Simulation summary

## N2O on clean W(110), coverage 0.88 per nm², intact
r2SCAN+rVV10 results
remark: at best metastable, as a reacted form is lower in r2SCAN+rVV10
deformation energy of the surface: 0.41 eV
deformation energy of the adsorbate: 5.54 eV
interaction energy of the deformed adsorbate and surface: -8.95 eV
nonlocal dispersion term of the adsorption energy: -0.31 eV
zero-point energy change on adsorption: -0.03 eV
highest harmonic wavenumber of the adsorbate: 912 cm-1